1. rutile (TiO2)_16 cell with B occupying 3 of the Ti sites and 1 of the interstitial sites, lowest arrangement found, stress-free, space group P1: r²SCAN+rVV10 (remark: not checked against measurements; the rutile cell can't hold a distortion that may lower it) effective coordination number of B 3.2, largest displacement of O from its ideal site 0.50 Å